Calculated properties

HSE06 predicts that a-HfO2/a-In2O3 interface with a nearby oxygen vacancy (distance to interface 1 = 4.1 Å, in a-HfO2, Hf coordination number 4) (remark: one site in one model; shallow levels aren't counted; the defect moves or rebonds away from this site; a lower structure may be missing) has a charge state stable throughout the band gap of amorphous In2O3 of 2 e.